O vacancy near the interface of amorphous Al2O3 on single-layer WSe2, site in the amorphous Al2O3 film, 1.7 Å off interface 1, CN = 3 (Al) | HSE06+D3(BJ) (remark: one site in one model; not converged with the cell's size; a lower structure may be missing; this method missed its lab check) | transition level above valence band of monolayer WSe2 (+2/0) 0.14 eV | transition level below conduction band of monolayer WSe2 (+2/0) 1.61 eV | transition level above valence band of amorphous Al2O3 (+2/0) 2.53 eV | transition level below conduction band of amorphous Al2O3 (+2/0) 2.91 eV